Simulation summary

Ti6In2O (P-3m1) / vdW-DF3-opt2 / density of states within about 0.2 eV of the Fermi level: 1.111 states/eV per atom
tetragonal TiIr2Ga (I4/mmm), (100) face, 4.1 Å film / optPBE-vdW / density of states within about 0.2 eV of the Fermi level: 0.501 states/eV per atom
VIr2Zn (P4/mmm), (110) surface, 7.9 Å film / DFT-r2SCAN / density of states within about 0.2 eV of the Fermi level: 0.768 states/eV per atom
hexagonal Nb2CuZn3 (P63/mmc), (10-10) face, 13.0 Å film / r²SCAN+rVV10 / density of states within about 0.2 eV of the Fermi level: 0.622 states/eV per atom
rhombohedral HfTaVC2 (R3m) / r²SCAN+D3(BJ)-ATM / density of states within about 0.2 eV of the Fermi level: 0.447 states/eV per atom
ZrTa5Mo6 (Immm), (001) surface, 6.8 Å film / DFT-r2SCAN / density of states within about 0.2 eV of the Fermi level: 1.010 states/eV per atom
Zn2VO4 (C2/m), (100) surface, 15.2 Å film / optB88-vdW / density of states within about 0.2 eV of the Fermi level: 0.265 states/eV per atom / spin polarisation near the Fermi level: 100 % / largest spin moment on one atom: 0.999 μB
cubic LaAgZn2 (Fm-3m) / DFT-HSE06 / density of states within about 0.2 eV of the Fermi level: 0.324 states/eV per atom / mean Fermi velocity: 5.410 10⁵ m/s